| Crystal | System | Functional | Remark | Size of its energy difference between the two domains [eV] |
|---|---|---|---|---|
| Gd-for-Zr substitution at the (010)-plane 180° ferroelectric domain wall in o-phase (Pca2_1) ZrO2 | defect at (0, 0, 0) of the nonpolar prototype cell, charge state -1, one per 54 Å² of a wall that preserves the tetragonal pattern and polar-layer registry | r2SCAN+rVV10 | not checked against measurements; uncorrected for its images' field, which can attract the wall | 0.000 |
| La-for-Hf substitution at the (100)-plane 180° ferroelectric domain wall in o-phase (Pca2_1) HfO2 | defect at (0, 0, 0) of the nonpolar prototype cell, charge state -1, one per 51 Å² of a wall that preserves the tetragonal pattern and polar-layer registry | LDA on r2SCAN+rVV10 geometries | not checked against measurements; uncorrected for its images' field, which can attract the wall | 0.006 |
| Gd in place of Hf at the head-to-tail 90° domain wall on (011) in polar orthorhombic (Pca21) HfO2 | a twin that exchanges b and c, by the operation (a,c,b), charge -1, defect at (0, 0, 0) of the non-polar parent's cell, one defect per 74 Å² of wall | r2SCAN on r2SCAN+rVV10 geometries | not checked against measurements; the periodic cell distorts the wall's potential step; uncorrected for its images' field, which can attract the wall | 0.000 |
| As in place of N at the 180° domain wall on (10-10) in wurtzite AlN | the zigzag inversion boundary IDB*, charge 0, one defect per 185 Å² of wall | PBEsol on r2SCAN+rVV10 geometries | not checked against measurements | 0.000 |
| Y_Zr–V_O pair at the 180° domain wall lying in the (100) plane of the polar o-phase (Pca2₁) of ZrO2 | wall conserving the tetragonal pattern and polar-layer registry, q = +1 complex involving a 3-coordinate O site, at (0, 0, 0) and (0.25, -0.25, 0.25) in the paraelectric parent cell, one per 51 Å² of wall | r2SCAN on r2SCAN+rVV10 geometries | not checked against measurements; the defect changes its form as the wall passes; uncorrected for its images' field, which can attract the wall | 0.069 |
| Sc-for-Hf substitution at the (100)-plane 180° ferroelectric domain wall in o-phase (Pca2_1) HfO2 | defect at (0, 0, 0) of the nonpolar prototype cell, charge state -1, one per 51 Å² of a wall that preserves the tetragonal pattern and polar-layer registry | r2SCAN on r2SCAN+rVV10 geometries | not checked against measurements; uncorrected for its images' field, which can attract the wall | 0.002 |
| a vacancy of O at the 180° domain wall on (010) in polar orthorhombic (Pca21) HfO2 | with the tetragonal pattern kept and the polar layers in register, charge +2, defect at (0.25, 0.75, 0.25) of the non-polar parent's cell, 3-fold O site, one defect per 53 Å² of wall | r2SCAN on r2SCAN+rVV10 geometries | not checked against measurements; uncorrected for its images' field, which can attract the wall | 0.020 |
| Al_Hf–V_O pair at the 180° domain wall lying in the (010) plane of the polar o-phase (Pca2₁) of Hf0.5Zr0.5O2 | polar layers in register with no change of tetragonal pattern, alternating cation planes normal to c, complex with q = +1 at (0, 0, 0) and (-0.25, -0.25, -0.25) referred to the non-polar parent cell, O site in 3-fold coordination, domain boundary area of 53 Å² per complex | PBEsol on r2SCAN+rVV10 geometries | not checked against measurements; the defect partly reverses its neighbours; uncorrected for its images' field, which can attract the wall | 0.638 |
| Mg_Al at the 180° domain wall parallel to (10-10) in hexagonal wurtzite AlN | IDB* (zigzag), biaxial (0001) strain of -2%, defect charge state -1, areal density on the wall 1/(92 Å²) | HSE06 on r2SCAN+rVV10 geometries | not checked against measurements; uncorrected for its images' field, which can attract the wall | 0.000 |
| Y_Hf–V_O pair at the 180° domain wall lying in the (100) plane of the polar o-phase (Pca2₁) of HfO2 | with the tetragonal pattern reversed and the polar layers in register, charge +1, defect at (0, 0, 0) and (0.25, -0.25, -0.25) of the non-polar parent's cell, 3-fold O site, one defect per 51 Å² of wall | HSE06 on r2SCAN+rVV10 geometries | not checked against measurements; the defect changes its form as the wall passes; uncorrected for its images' field, which can attract the wall | 0.126 |
| N-for-O substitution at the (100)-plane 180° ferroelectric domain wall in o-phase (Pca2_1) Hf0.5Zr0.5O2 | charge state -1, 3-fold O site, defect position (0.25, 0.75, 0.25) in the cell of the nonpolar parent phase, alternating cation layers along c, tetragonal pattern and polar-layer registry preserved, 1 defect/51 Å² of wall | r2SCAN+rVV10 | not checked against measurements; uncorrected for its images' field, which can attract the wall | 0.040 |
| La in place of Hf at the 180° domain wall on (110) in polar orthorhombic (Pca21) Hf0.5Zr0.5O2 | with the tetragonal pattern reversed and the polar layers in register, cations ordered in planes that alternate along c, charge -1, defect at (0, 0, 0) of the non-polar parent's cell, one defect per 74 Å² of wall | r2SCAN+rVV10 | not checked against measurements; uncorrected for its images' field, which can attract the wall | 0.001 |
| vacancy of oxygen at the 180-degree domain wall on (100) in polar orthorhombic (Pca21) Hf0.5Zr0.5O2 | charge state +2, 3-fold O site, defect position (0.25, 0.75, 0.25) in the cell of the nonpolar parent phase, alternating cation layers along c, tetragonal pattern and polar-layer registry preserved, 1 defect/51 Å² of wall | LDA on r2SCAN+rVV10 geometries | not checked against measurements; the defect changes its form as the wall passes; the periodic cell distorts the wall's potential step; uncorrected for its images' field, which can attract the wall | 0.076 |
| La in place of Zr paired with a vacancy of O at the 180° domain wall on (100) in polar orthorhombic (Pca21) ZrO2 | with the tetragonal pattern reversed and the polar layers in register, charge +1, defect at (0, 0, 0) and (0.25, -0.25, 0.25) of the non-polar parent's cell, 3-fold O site, one defect per 51 Å² of wall | r2SCAN on r2SCAN+rVV10 geometries | not checked against measurements; uncorrected for its images' field, which can attract the wall | 0.002 |
| Sr in place of Al at the 180° domain wall on (11-20) in wurtzite AlN | the armchair inversion boundary, charge -1, one defect per 107 Å² of wall | LDA on r2SCAN+rVV10 geometries | not checked against measurements; uncorrected for its images' field, which can attract the wall | 0.000 |
| Nb in place of Hf at the 180° domain wall on (100) in polar orthorhombic (Pca21) HfO2 | with the tetragonal pattern kept and the polar layers in register, charge +1, defect at (0, 0, 0) of the non-polar parent's cell, one defect per 51 Å² of wall | PBEsol on r2SCAN+rVV10 geometries | not checked against measurements; uncorrected for its images' field, which can attract the wall | 0.003 |